With PET-MAD-S 1.6 (machine-learned potential), we obtain for cesium tetrafluoroantimonate(III) in C2 (remark: without LO-TO splitting) a highest Γ-point phonon frequency of 515 cm⁻¹.
Calculations on Ag2TlO4 in I4_1/a with MACE-MPA-0 (machine-learned potential) (remark: without LO-TO splitting) yield a highest Γ-point phonon frequency of 501 cm⁻¹.
With SevenNet-l3i5 (machine-learned potential), we obtain for WCo4Al3 in I4/mmm (remark: without LO-TO splitting) a highest Γ-point phonon frequency of 282 cm⁻¹.
Calculations on C10H8ClN3 in P-1 with HSE06+D3(BJ) (remark: without LO-TO splitting) yield a highest Γ-point phonon frequency of 3316 cm⁻¹.